Simulation summary

Calculations on tetragonal Pb1 Sc2 Zn1 (P4/mmm) (+4.5% strain along the [100] axis, no transverse cell relaxation) with DFT-PBEsol yield an average distance from each atom to its closest neighbor of 2.998 Å, a min. Zn–1NN distance of 2.956 Å and a longest Zn bond length in the first coordination shell of 2.956 Å.

Calculations on β′-MgAg (under an applied pressure of 8 GPa) with SCAN yield a density of states N(E) averaged over approximately EF ± 0.2 eV of 0.252 states/eV per atom and an average band velocity magnitude at EF of 13.69 10⁵ m/s.

With DFT-PBE, we obtain for trigonal Cs2 I9 Li1 Pb3 (P-3m1) (remark: without LO-TO splitting) a highest optical phonon frequency at Γ of 120 1/cm.

Calculations on CrTiRu2O8 (P2/m) (on the lattice of WTiRu2O8) with LAK (remark: doubtful) yield a density of states N(E) averaged over approximately EF ± 0.4 eV of 0.680 states/eV per atom.

With MACE-MPA-0 (machine-learned potential), we obtain for rhombohedral Mg4 O6 Pd1 (R-3c) a ΔHf of -2.0 eV per atom.

Calculations on trigonal Ge1 In1 Sb3 Te7 (P3m1) with DFT (LDA) yield a V/N of 30 Å3/atom.

When unstrained MnSi (P213) is measured, the band gap is 0 eV (a metal, no gap). With DFT (LDA), we obtain for B20 MnSi (under uniaxial strain of -1.2% in the [110] direction) a calculated energy gap of 0.0 eV.

With PET-MAD-S 1.6 (machine-learned potential), we obtain for monoclinic In2Ge2O7 (+1.2% isotropic strain within the (010) plane) a strain energy per atom of 2.422 meV per atom and a ⟨σ∥⟩ (tension positive) of 2.466 GPa.